First-principles data

* BaCaBiF in No. 129: PET-MAD-S 1.6 (machine-learned potential) volume 30.5 Å³ per atom
* ZnSiO3 ilmenite: r²SCAN mean lattice thermal conductivity at 300 K 12.89 W/(m K), lattice thermal conductivity across the c axis at 300 K 14.68 W/(m K), lattice thermal conductivity along the c axis at 300 K 9.322 W/(m K), mean lattice thermal conductivity at 300 K with a single isotope of each element 13.22 W/(m K)
* ordered Zn1.5Cd0.5As2O7 in No. 1: r²SCAN mean distance from Cd to its 5 nearest neighbours 2.280 Å
* Hf2ZrPt in P4/mmm: HSE06 density of states within about 0.2 eV of the Fermi level 0.630 states/eV per atom, mean Fermi velocity 4.168 10⁵ m/s
* ZrCu2Sn2 in No. 139: r²SCAN density of states within about 0.2 eV of the Fermi level 0.382 states/eV per atom
* CMo2 in No. 164, (10-10) biaxial strain, ε_∥ = +1.5%, ε_⊥ = 0: mBEEF density of states within about 0.2 eV of the Fermi level 0.477 states/eV per atom, mean Fermi velocity 6.338 10⁵ m/s, energy relative to the unstrained cell 11.22 meV/atom, mean in-plane stress, positive in tension 9.554 GPa
* PtAu5 in C2/m, at 8 GPa: EAM (force field) volume 16.9 Å³ per atom
* Nb3V3C2N4 in P3m1: MACE-MPA-0 (machine-learned potential) (remark: without LO-TO splitting) highest zone-center phonon frequency 589 cm⁻¹